Simulation summary

a-In-Ga-O (cation ratio In:Ga = 3:1), O atom (bonded to 4 In; 3.19 Å from the defect) at an O vacancy (charge 0; the missing O was bonded to 3 In; nearest metals In at 1.6 Å, In at 2.2 Å, In at 2.6 Å, In at 2.8 Å and Ga at 3.0 Å) by LAK on r2SCAN geometries (remark: such values missed their lab check; a learned potential made the glass) → quadrupole coupling C_Q of ¹⁷O 3.62 MHz
free-standing defect-free H-phase WSe2 monolayer with one Na adatom, at 2% biaxial tensile strain by r2SCAN+rVV10 (remark: not checked against measurements) → barrier to pass through the sheet from where it lands 5.03 eV
TiB2 (titanium diboride) [No. 191], interstitial chlorine (Cl_i) diffusion, parallel to the (001) plane, where diffusion is fastest, p(Cl2) = 1 bar, dilute limit, compound formation neglected by PBEsol + harmonic transition-state theory on rescaled r2SCAN geometries and vibrations (remark: not checked against measurements; one hop wasn't confirmed by a DFT saddle, so a barrier may be higher) → log10 of the permeability in atoms/(m s) (100 °C) -152.7, log10 of the permeability in atoms/(m s) (400 °C) -76.9, log10 of the permeability in atoms/(m s) (800 °C) -41.7
clean titanium (0001) surface, ordered monolayer of the amine C6H7N (R-NH2 → RNH2*, R = phenyl), packing density 3.85 molecules/nm², 2 per supercell by BEEF-vdW on rev-vdW-DF2 geometries (remark: this kind of calculation missed its lab check; r2SCAN+rVV10's magnetism here may be an artefact; such changes were mostly too negative; not every molecule is bonded to the surface; a ring has leant over, and binds through its carbons; without spin, though the layer may be magnetic) → change in work function on coating -1.21 eV
α-aluminium oxide, yttrium-germanium pair (Y_Al–Ge_Al), lowest-energy configuration for each charge state by HSE06 (remark: not checked against measurements) → change in formation energy at a hydrostatic volume change of -1.5% (charge +1, Fermi level at the valence band top) 340 meV, change in formation energy at a hydrostatic volume change of +1.5% (charge +1, Fermi level at the valence band top) -332 meV, change in formation energy at -2% biaxial strain in the (001) plane (charge +1, Fermi level at the valence band top) 1023 meV, change in formation energy at +2% biaxial strain in the (001) plane (charge +1, Fermi level at the valence band top) -747 meV, change in formation energy at -1% strain under uniaxial stress along [100] in the most favourable orientation (charge +1, Fermi level at the valence band top) 175 meV, change in formation energy at +1% strain under uniaxial stress along [100] in the most favourable orientation (charge +1, Fermi level at the valence band top) -135 meV
uncovered (0001) surface of the hexagonal phase of La2O3, ordered monolayer of the amine C4H11N (R-NH2 → RNH2*, R = butyl), packing density 4.99 molecules/nm², 2 per supercell by optB88-vdW on rev-vdW-DF2 geometries (remark: not checked against measurements) → reaction energy per molecule (from the uncoated surface and the gas, negative if favourable) -0.98 eV
near-interface Si dangling bond with one Ge and two Si back-bonds at SiO2-covered Si0.5Ge0.5(001) strained to Si, 0.8 Å into the Si0.5Ge0.5 from interface 2, total charge 0, reaction: Si-H + NH3 → Si-NH2 + H2 by HSE06 + transition-state theory with a kT/h prefactor (remark: one path at one site in one model; may include a change elsewhere in the stack; not checked against measurements) → log10 of the zero-point-corrected forward rate per second (at 125 °C) 4.2, log10 of the zero-point-corrected forward rate per second (at 400 °C) 8.0, log10 of the zero-point-corrected reverse rate per second (at 125 °C) 2.3, log10 of the zero-point-corrected reverse rate per second (at 400 °C) 6.9
interstitial oxygen near the interface between amorphous HfO2 and the underlying amorphous Al2O3, 1.5 Å from interface 1 in a-Al2O3, bonded to 2 O for q = +2 and to 2 Al + 1 Hf for q = -2 by HSE06 (remark: one site in one model; this method missed its lab check) → effective correlation energy U (charge +1) -0.03 eV
4H-SiC [P63mc], N on C's site next to a vacancy of C, on the hexagonal site of C and the quasi-cubic site of C, net spin 1 μB at charge +2 and 0 μB at charge +1 by HISS (remark: a lower electronic state was found; the pair isn't bound at some charges; such values missed their lab check) → emission width at 0 K (hole capture at charge +1) 0.43 eV
LiNbO3-type lithium metatantalate, interstitial iron atom (Fe_i) by HSE06 (remark: a lower state may be missing; the guest may have taken a host atom's site; this method missed its lab check on levels) → zero phonon line (hole capture at charge +2) 3.07 eV, relaxation energy (hole capture at charge +2) 1.06 eV, mean phonon energy (hole capture at charge +2) 70 meV, lower bound on the Huang Rhys factor (hole capture at charge +2) 15.1, classical barrier to nonradiative capture (hole capture at charge +2) 0.95 eV, emission peak if radiative (hole capture at charge +2) 2.01 eV
α-cristobalite SiO2(101) surface with 4.9 NH2/nm², reaction N-H* + BCl3 → N-BCl2* + HCl (first ligand exchange), 1.63 nm² surface cell by HSE06-D3(BJ)//r2SCAN+rVV10 (remark: the surface is metastable, as it has a lower form) → theoretical gap of the thin slab with its surface states (before the step) 6.05 eV, highest occupied level of the slab (before the step, relative to vacuum) -6.70 eV, lowest unoccupied level of the slab (before the step, relative to vacuum) -0.64 eV, theoretical gap of the thin slab with its surface states (after the step, with any gaseous product gone) 5.88 eV, highest occupied level of the slab (after the step, with any gaseous product gone, relative to vacuum) -6.91 eV, lowest unoccupied level of the slab (after the step, with any gaseous product gone, relative to vacuum) -1.03 eV
Ir (iridium) [No. 225], defect pair of silicon and off-center oxygen, each replacing one iridium atom,, cell with 108 lattice sites, actual separation 4.26 Å, nominal site separation 4.72 Å, 1 bridging host atom, O 3-fold coordinated to Ir by r2SCAN → change in the relaxation volume on pairing 0.4 Å³, largest displacement of a host atom 0.22 Å, Bader charge of Si 1.04 e, shortest Si-Ir distance 2.54 Å, displacement of Si off the lattice site 0.03 Å, Bader charge of O -0.80 e
otherwise clean Si(001)-2×1, strained by −3.0% in its plane, reaction SiH3* → SiH2* + H* (decomposition of an adsorbed fragment; the group's H moves to a surface Si atom that is three or more bonds from its site, and its Si atom bonds to a surface Si atom that is two bonds from its site) at the two atoms of one dimer (Si-SiH3 and Si-H), 2.22 nm² cell by rev-vdW-DF2//r2SCAN+rVV10 (remark: r2SCAN+rVV10 missed its lab check on barriers; a state with two lone dangling bonds may have a lower, spin-polarized form) → activation barrier 0.94 eV, reverse barrier 1.21 eV
CuCl2(001), reaction Cu* + 2 Cl* + 2 Hacnac(g) → Cu vacancy + Cu(acnac)2(g) + 2 HCl(g) (acnac = 4-iminopent-2-en-2-olate) at a top Cu atom (originally bonded to 4 Cl), 1.67 nm² cell by r2SCAN+rVV10 (remark: this method missed its lab check on which materials etch; a lower magnetic state may exist) → overall reaction energy per atom removed 3.01 eV
bare Re(0001) surface, reaction TiCl4 → TiCl3* + Cl* (dissociative adsorption), surface cell area 1.05 nm² by r2SCAN+rVV10 (remark: this method missed its lab check on barriers; a higher saddle may lie on the way; other bonds change too; the saddle covers only a later part of the step) → activation barrier (from the adsorbed state) 0.40 eV, transition-state energy (relative to the separated reactants) -2.77 eV
pristine β-Ga2O3(010), surface O atom (bonded to H and 2 Ga; level with the adsorbate-free surface's top heavy atom) beside reacted H2 (split into H (on Ga) and H (on O)), surface coverage 0.73 nm⁻² by r2SCAN on r2SCAN+rVV10 geometries (remark: the surface is metastable, as it has a lower form; other products may be lower) → Bader charge of O (ground state) -1.29 e, Bader charge of O (with the core hole, counting its charge) -0.80 e
clean TiN(100), ordered monolayer of the carboxylic acid C8H8O2 (R-COOH → RCOO* + ½ H2, R = benzyl), packing density 3.2 molecules/nm², 2 per supercell by rev-vdW-DF2 (remark: this kind of calculation missed its lab check; such changes were mostly too negative) → change in work function on coating 0.26 eV
near-interfacial O vacancy in the Al2O3/In0.5Ga0.5As(001) heterostructure (As-terminated substrate), 3.6 Å into the amorphous Al2O3 from interface 2, the lower As-terminated (001) face of In0.5Ga0.5As against Al2O3, at a site bonded to 3 Al, Fermi level at the VBM of In0.5Ga0.5As, against O2 molecules by HISS (remark: one site in one model; includes a wider rearrangement of the stack; not converged with the cell's size; not checked against measurements) → formation energy (charge 0) 6.93 eV
Ge-for-Al substitution at the Σ5 (310)[001] STGB of θ-CuAl2, Γ = 1/0.91 atoms/nm² by PBEsol (remark: not checked against measurements) → Rice-Wang change in the work of separation per solute atom (negative if embrittling) (solute left where the cleavage finds it) -0.19 eV
gaseous SiEt(NMe2)2, name: bis(dimethylamido)(ethyl)silicon by G0W0@ωB97X-D3(BJ)//ωB97X-D3(BJ) (remark: not checked against measurements) → binding energy of occupied level 13 (counted from the highest, with levels of like energy grouped) 14.5 eV, binding energy of occupied level 14 (counted from the highest, with levels of like energy grouped) 14.9 eV, binding energy of occupied level 15 (counted from the highest, with levels of like energy grouped) 14.9 eV, binding energy of occupied level 16 (counted from the highest, with levels of like energy grouped) 15.2 eV, binding energy of occupied level 17 (counted from the highest, with levels of like energy grouped) 15.5 eV, binding energy of occupied level 18 (counted from the highest, with levels of like energy grouped) 16.1 eV
H-transfer step from adsorbed CHCHCHCHCO to the Pt(111) surface, CHCHCHCHCO* → CCHCHCHCO* + H* by rev-vdW-DF2 → C-H distance in the transition state (breaking bond) 1.49 Å, magnitude of the transition state's imaginary frequency (rigid slab) 757 cm-1, net Bader charge on the adsorbate in the transition state -0.11 e, zero-point correction to the forward barrier -0.12 eV
interstitial O near the interface of SiO2 on 4H-SiC(11-20), 3.5 Å into the amorphous SiO2 from interface 1, bonded to 1 O + 1 Si at charge +1, bonded to 2 Si at charge -2 by HSE06 (remark: one site in one model; one charge is only metastable; not converged with the cell's size; this method missed its lab check; includes rebonding) → mass-weighted displacement ΔQ between the charge states (+1/0) 17.5 amu^½ Å
amorphous InGaZnO4 surface carrying 6.9 × 10¹⁴ OH/cm², band of the Si-H stretch of SiH2 bonded to N and O (the lower in wavenumber of 2 such; one mode per cell) at the reacting site before the step O-H* + O-SiH2(NEt2)* → (O)2SiH2* + HNEt2 (earlier: SiH2(NEt2)2 binds at O-H and loses NEt2 as HNEt2), 1.2 nm² supercell by r2SCAN+rVV10 (remark: not checked against measurements; one small patch, and a learned potential made the glass) → infrared intensity (per cell, field normal to the surface) 47 km/mol
monoclinic hafnium dioxide [No. 14], zirconium-indium pair (Zr_Hf–In_Hf), charge +1, spin 1, about C1 symmetry, nucleus: Hf with 7 O at 2.07 to 2.19 Å, 3.71 Å from the atom with the most spin by HSE06 → net spin on the atom (in its Voronoi cell) -0.018 electrons, net s spin on the atom (in its PAW sphere) -0.001 electrons, net p spin on the atom (in its PAW sphere) -0.001 electrons, net d spin on the atom (in its PAW sphere) -0.018 electrons